We ran DFT (r2SCAN) on the (11-20) surface of Mg2CoNi3 (space group P63/mmc) and found that its surface energy is 1.79 J/m2.
We ran DFT (r2SCAN) on tetragonal Li2HgZn2SnS6(1 1 0) (space group P-4, no. 81) and found that its surface energy is 0.59 J/m2.
When the (001) surface of La2Y5Hf6N15 (space group Cm) is calculated with DFT (r2SCAN) (remark: may be polar), the surface energy is 1.49 J/m2.
When orthorhombic WO2(2 2 1) (space group Pbcn, no. 60) is calculated with r2SCAN+U, the surface energy is 1.54 J/m2.
We ran r2SCAN+U on orthorhombic Al3VO6(0 0 1) (space group Pna21, no. 33) (remark: may be polar) and found that its surface energy is 1.79 J/m2.
When spinel Y2CdSe4(3 1 1) (space group Fd-3m, no. 227) is calculated with r2SCAN+rVV10, the surface energy is 0.75 J/m2.
When monoclinic InAlI3(0 1 0) (space group P21/c, no. 14) is calculated with DFT (r2SCAN), the surface energy is 0.06 J/m2.
We ran DFT (r2SCAN) on orthorhombic IrPtB2(0 0 1) (space group Pmma, no. 51) and found that its surface energy is 0.54 J/m2.
We ran DFT (r2SCAN) on orthorhombic ScGe4(0 1 0) (space group Cmcm, no. 63) and found that its surface energy is 0.50 J/m2.
When tetragonal TiReSi4(1 1 1) (space group P4/mmm, no. 123) is calculated with DFT (r2SCAN), the surface energy is 1.92 J/m2.
When monoclinic Cd30SnSe21S11(0 1 0) (space group Cm, no. 8) is calculated with r2SCAN+rVV10, the surface energy is 0.52 J/m2.
We ran r2SCAN+rVV10 on rhombohedral Cs2Sn2WN4(01-12) (space group R-3, no. 148) (remark: perhaps lowered by a distortion) and found that its surface energy is 0.23 J/m2.
We ran DFT (r2SCAN) on orthorhombic ordered Mg0.2Zn0.8O(1 1 0) (space group Pna21, no. 33) and found that its surface energy is 1.20 J/m2.
When orthorhombic VW(1 5 1) (space group Cmmm, no. 65) is calculated with DFT (r2SCAN), the surface energy is 3.39 J/m2.
We ran DFT (r2SCAN) on orthorhombic Pt3InGa5(0 1 0) (space group Imm2, no. 44) and found that its surface energy is 0.99 J/m2.
When wurtzite MgTe(11-20) (space group P63mc, no. 186) is calculated with r2SCAN+rVV10, the surface energy is 0.44 J/m2.